DFT results

A random solid solution of InxGa1−xSe (x = 0.25) [P-6m2] was studied in HSE, where its calculated E_g^SOC equals 1.60 eV and its calculated band gap bowing parameter equals 0.28 eV.